When Al1 La2 Y1 in P4mm is calculated with PBEsol, the heat of formation is -0.18 eV atom⁻¹.